Calculated properties

Compound & Case & Functional & Remark & Si 2p binding energy minus its mean over interior atoms of the silicon without the defect [eV] \\
\hline
SiO2 on Si(001) under 1.5% biaxial tension & Si atom (bonded to 1 O at 1.66 Å and 2 Si at 2.30 to 2.34 Å; 1.4 Å from the defect's centre; 0.9 Å into the Si from the interface) at an O vacancy (charge 0; 0.3 Å into the Si from the interface) in a stack & HSE06 ΔSCF & atoms' shifts narrowly missed their lab check; one small model of the interface; the frozen core made Si's shifts 12% too large in test molecules & 0.86 \\